Simulation summary

At the GGA-PBEsol level, ScAuAgGa(110) surface [F-43m, no. 216] (6.9 Å slab) (remark: doubtful: the cells may differ in a second way, such as a distortion that only some of them made, so their differences needn't come from the stated change) shows a surface energy γ of 1.18 J/m².
According to r²SCAN, a neutral vacant Sr site (site 2 of 2) in Sr2IrNi [R3m, no. 160] (28-atom cell, μ_i = μ_i(pure element)) has a ΔE_f of 2.77 eV.
According to SevenNet-l3i5 (machine-learned potential), Sb replacing Al in Rh2O3(II)-type Al2O3 (1 out of 16) has a substitution energy E_sub of 6.87 eV.
At the LDA level, Ge replacing Si (3-fold site) in Sc3Cu4Si4 [C2/m, no. 12] (1 out of 12) (remark: doubtful: it includes the strain energy of another functional's geometry) shows a substitution energy E_sub of 0.07 eV.
At the r²SCAN level, BaSr5ZrO8 [Immm, no. 71] shows a CBM effective mass of 0.61 mₑ.
According to r²SCAN, a neutral vacant Ag site (12-fold site) in Sc3Ag4Ge2 [P31m, no. 157] (27-atom cell, μ_i = μ_i(pure element)) has a ΔE_f of 0.37 eV.
At the HSE level, a neutral N vacancy (site 1 of 3) in GaAlNP [Cm] (36-atom cell, from the pure elements) (remark: doubtful: it includes the strain energy of another functional's geometry) shows a ΔE_f of 3.90 eV.
At the r²SCAN level, MnFe2Ni3(100) surface [C2/m, no. 12] (11.1 Å slab) shows a net magnetization of 2.02 μB/atom.
According to GGA-PBEsol, RbSbTe2 [R3m, no. 160] has an elastic Debye temperature θ_D of 168.1 K.
According to PBEsol+DMFT, NiCo3 [Pm-3m] has a largest long-lived d-shell local moment in the paramagnetic state of 0.934 μ_B, a maximum equal-time d-shell moment of 1.657 μ_B and a ratio of the quasiparticle effective mass to the band mass of 2.557.
According to r²SCAN, Zn substituting for Ga (site 1 of 2) in Ga2Al3P3Sb2 [Cm] (1 in 6) has a substitution energy E_sub of 0.46 eV.
At the HSE06+D3(BJ) level, Sb substituting for W (site 3 of 3) in TaW3S4Se4 [Pm] (1 in 6) shows a DOS near E_F (about ±0.4 eV) of 0.275 states/eV per atom.
At the r²SCAN+D3(BJ)-ATM level, Ti4SnC2P [P-6m2, no. 187] shows a DOS near E_F (about ±0.2 eV) of 0.320 states/eV per atom.
At the SevenNet-l3i5 (machine-learned potential) level, Ba6Sr2Pd(111) surface [Fm-3m, no. 225] (21.6 Å slab) shows a surface energy γ of 0.00 J/m².
According to TM, the (11-20) surface of RbNaTlBi [R3m] (7.9 Å film) has a CBM depth below vacuum of 2.62 eV.
At the HSE level, Ca2SnO4(100) surface [Pbam, no. 55] (11.5 Å slab) shows a surface energy γ of 1.65 J/m².
At the GGA-PBEsol level, P replacing Se in Be2SeTe [I-42d, no. 122] (1 out of 16) shows a substitution energy E_sub of 1.87 eV.
According to evGW@r²SCAN, a neutral vacant O site (next to 1 Mg and 3 Sn) in Mg3Sn2ZnO6 [Pm, no. 6] (24-atom host supercell) has a calculated largest spacing between adjacent energy levels near the Fermi level of 1.180 eV and a calculated highest occupied to lowest unoccupied eigenvalue gap of 1.180 eV.
At the r²SCAN level, Sb substituting for S (site 1 of 2) in a sheet of ZrTiSnS6 (1 in 24) shows a cell length a of 6.322 Å, a vertical height h between the lowest and highest atoms of 3.789 Å, an average distance from the impurity site to the 3 nearest atoms of 2.590 Å and a relative change in area per atom of 2.895 %.
At the GGA-PBEsol level, Cs2CeBr6 [P-3m1] shows a formation energy of -1.90 eV/atom.
According to GGA-PBEsol, neutral Mo on the Se site (next to 2 Mo and 1 W) in a sheet of WMoVSe6 (27-atom host supercell) (remark: doubtful) has a vacuum work function of 4.69 eV.
According to HSE, Pd3AuSn(001) surface [C2/c, no. 15] (9.2 Å slab) has a vacuum work function of 4.88 eV.
At the PBEsol+DMFT level, a (100) film of YNiSiN (about 7 Å thick (on the ordered crystal's own axes)) shows a largest long-lived d-shell local moment in the paramagnetic state of 0.064 μ_B, a maximum equal-time d-shell moment of 0.975 μ_B and a ratio of the quasiparticle effective mass to the band mass of 1.106.
At the GGA-PBEsol level, RhAsP [P2_1/c, no. 14] shows a CBM effective mass of 0.39 mₑ.